| Compound | Symmetry | Case | Theory | Remark | Result |
|---|---|---|---|---|---|
| Si | Fd-3m | in shear on (001) along [100], other stresses relaxed | DFT-r2SCAN | past the first instability in r2SCAN | stored elastic energy under 24.5% shear deformation 267.4 meV per atom; stored elastic energy under 25.6% shear deformation 287.8 meV per atom; stored elastic energy under 28% shear deformation 330.7 meV per atom; stored elastic energy under 31.5% shear deformation 388.6 meV per atom |
| cubic GaAs | F4̄3m | sheared along [112̄] on (111), cell otherwise free to relax | DFT-r2SCAN | - | stored elastic energy under 42% shear deformation 290.5 meV per atom; stored elastic energy under 45.5% shear deformation 323.1 meV per atom |
| Si3N4 | P63/m | β-Si3N4-type structure, in shear on (0001) along [-12-10], other stresses relaxed | DFT-r2SCAN | - | stored elastic energy under 21% shear deformation 155.1 meV per atom; stored elastic energy under 24.5% shear deformation 211.3 meV per atom; stored elastic energy under 28% shear deformation 277.2 meV per atom; stored elastic energy under 28.9% shear deformation 295.5 meV per atom |
| GaN | P63mc | wurtzite structure, in compression along [0001], other stresses relaxed | DFT-r2SCAN | - | elastic strain energy per atom under a compressive strain of 12% 172.1 meV per atom; elastic strain energy per atom under a compressive strain of 12.8% 193.2 meV per atom; elastic strain energy per atom under a compressive strain of 14% 222.5 meV per atom; elastic strain energy per atom under a compressive strain of 16% 269.3 meV per atom |
| monoclinic HfO₂ | P2₁/c | monoclinic baddeleyite phase, a < b < c, β = 100°, strained along the (100) normal, all other strain components zero | DFT-r2SCAN | past the peak, where the crystal may have given way; past the first instability in r2SCAN | E_strain at tensile strain ε = 12.8% 181.3 meV per atom |
| cubic BN | F4̄3m | under uniaxial tension along [100], all other stress components relaxed | DFT-r2SCAN | - | E_strain at tensile strain ε = 15% 296.4 meV per atom; E_strain at tensile strain ε = 17.5% 397.5 meV per atom; E_strain at tensile strain ε = 20% 510.9 meV per atom; E_strain at tensile strain ε = 22.5% 635.6 meV per atom; E_strain at tensile strain ε = 25% 770.5 meV per atom |
| hexagonal AlN | P6₃mc | wurtzite, uniaxial tension along [21̄1̄0], all other stress components relaxed | DFT-r2SCAN | - | E_strain at tensile strain ε = 15% 187.9 meV per atom; E_strain at tensile strain ε = 16.5% 218.5 meV per atom; E_strain at tensile strain ε = 17% 230.6 meV per atom; E_strain at tensile strain ε = 17.5% 240.5 meV per atom; E_strain at tensile strain ε = 17.8% 247.0 meV per atom |
| cubic W | Im3̄m | compressive loading in the [111] direction, uniaxial stress state | DFT-r2SCAN | past the first instability in r2SCAN | elastic strain energy per atom under a compressive strain of 30% 5828.1 meV per atom |
| Ge | Fd-3m | in tension along [110], other stresses relaxed | DFT-r2SCAN | - | E_strain at tensile strain ε = 15% 153.2 meV per atom; E_strain at tensile strain ε = 17.5% 195.4 meV per atom; E_strain at tensile strain ε = 20% 238.7 meV per atom; E_strain at tensile strain ε = 22.5% 281.0 meV per atom; E_strain at tensile strain ε = 25% 322.4 meV per atom; E_strain at tensile strain ε = 27.5% 363.1 meV per atom |
| hexagonal WC | P6̄m2 | WC-type phase, stretched in the [21̄1̄0] direction under uniaxial stress conditions | DFT-r2SCAN | - | E_strain at tensile strain ε = 15% 329.5 meV per atom; E_strain at tensile strain ε = 17.5% 423.1 meV per atom; E_strain at tensile strain ε = 20% 521.1 meV per atom; E_strain at tensile strain ε = 22.5% 621.5 meV per atom; E_strain at tensile strain ε = 25% 721.9 meV per atom; E_strain at tensile strain ε = 27.5% 820.2 meV per atom |
| Mo | Im-3m | in compression along [110], other stresses relaxed | DFT-r2SCAN | - | elastic strain energy per atom under a compressive strain of 0.8% 0.9 meV per atom; elastic strain energy per atom under a compressive strain of 2% 6.0 meV per atom; elastic strain energy per atom under a compressive strain of 4% 24.8 meV per atom; elastic strain energy per atom under a compressive strain of 6% 56.7 meV per atom; elastic strain energy per atom under a compressive strain of 8% 102.3 meV per atom; elastic strain energy per atom under a compressive strain of 10% 160.3 meV per atom |
| Fe | Im-3m | in shear on (110) along [1-11], other stresses relaxed | DFT-PBEsol | - | stored elastic energy under 21% shear deformation 95.7 meV per atom |